DFT results

freestanding HfO2 membrane with (010) faces and 6 cation layers, derived from the polar oIII polymorph (Pca2_1), polar c axis, coverage of 1 HCl per 26 Å² on each face / r2SCAN+rVV10 (remark: not checked against measurements) / surface energy σ (mean of both faces, relative to the crystal and free HCl at 0 K): 0.95 J/m² / energy above the monoclinic bulk (space group P21/c), with HCl referenced to the free molecule at 0 K: 305.4 meV per cation / parent-crystal ΔE vs. bulk monoclinic (P21/c): 44.8 meV per cation / ΔE_ads per HCl vs. the bare slab (exothermic if negative): -2.264 eV
freestanding ZrO2 membrane with (001) faces and 6 cation layers, derived from the polar oIII polymorph (Pca2_1), polarization along c, per 27 Å² cell: 3 H2O on each side, 1 H⁺ removed from the positive side and added to the negative side / HSE06 on r2SCAN+rVV10 geometries (remark: not checked against measurements) / surface energy σ (mean of both faces, relative to the crystal and free H2O at 0 K): -0.37 J/m² / energy above the monoclinic bulk (space group P21/c), with H2O referenced to the free molecule at 0 K: -40.7 meV per cation / parent-crystal ΔE vs. bulk monoclinic (P21/c): 62.7 meV per cation
a free-standing (100) film of 6 cation layers cut from monoclinic (P21/c) Hf0.5Zr0.5O2, Hf and Zr in alternate planes, with 1 × (O replaced by NH) on each face per 27 Å² cell / PBEsol on r2SCAN+rVV10 geometries (remark: not checked against measurements) / surface energy σ (mean of both faces, relative to the crystal and free NH3 and H2O at 0 K): 2.28 J/m² / E_form referenced to monoclinic P21/c bulk and free molecular NH3 and H2O at 0 K: 650.1 meV per cation / reaction energy ΔE per replacement of O with NH on the pristine film, consuming NH3 and releasing H2O (negative if favourable): 0.994 eV